{"formula": "clean Co(0001)", "case": "reaction TiCl2* → TiCl* + Cl* (further dissociation; following TiCl4 → TiCl3* + Cl* and then TiCl3* → TiCl2* + Cl*; the grafted Ti is bonded to four Co of the surface), 0.84 nm² cell", "xc": "r2SCAN+rVV10", "Ti-Cl distance at the transition state (a bond that the reaction breaks) [Å]": 3.22, "lower bound on the transition state's imaginary frequency [cm-1]": 75}